Simulation summary

compound, case, method, remark, reaction energy of the ligand's uptake [eV]
fluorinated (-111)-oriented slab of monoclinic ZrO2 with 18.0 × 10¹⁴ fluorine atoms per cm², "reaction Zr* + F* + SiH4(g) → ZrH* + SiH3F(g) at a top Zr atom (originally bonded to 6 F; already out on the surface, 6.4 Å from its lattice site), rebuilt surface structure, A_cell = 1.33 nm²", r2SCAN+rVV10, "not checked against measurements; includes a rearrangement of the surface; the surface has many rebuilt forms, and lower ones may exist; the surface is metastable, as it has a lower form", 0.89
"GaF3(01-12), fivefold site", "reaction Ga(dmae)* + F* + Hdmae(g) → Ga(dmae)2* + HF(g) (dmae = 2-dimethylaminoethoxide) at a top Ga atom (originally bonded to 5 F), surface unit cell of 2.01 nm²", ωB97M-V//r2SCAN+rVV10, not checked against measurements; a state may be metastable, -1.14
α-AlF3(01-12) plus one AlF3 unit, "reaction Al* + DME(g) → Al(DME)* (DME = 1,2-dimethoxyethane) at the added Al atom (originally bonded to 5 F), surface unit cell of 1.92 nm²", r2SCAN+rVV10, not checked against measurements; a state may be metastable, -2.09
HfF4(100) with one added HfF4 unit, "reaction HfH* + F* + H2(g) → HfH2* + HF(g) at the added Hf atom (originally bonded to 6 F), 1.52 nm² cell", r2SCAN+rVV10, not checked against measurements, 2.17
LaF3 surface with (0001) orientation, "reaction La(NH2)* + F* + NH3(g) → La(NH2)2* + HF(g) at a top La atom (originally bonded to 9 F), surface unit cell of 1.33 nm²", HSE06-D3(BJ)//r2SCAN+rVV10, not checked against measurements; a state may be metastable, 1.56
fluorinated anatase TiO2(101) surface bearing 10.3 F per nm², "reaction Ti(NMe2)3* + F* + Ga(NMe2)3(g) → Ti(NMe2)4* + GaF(NMe2)2(g) at a top Ti atom (originally bonded to 4 O and 2 F), surface unit cell of 1.16 nm²", RPBE//r2SCAN+rVV10, not checked against measurements; a state may be metastable, 2.29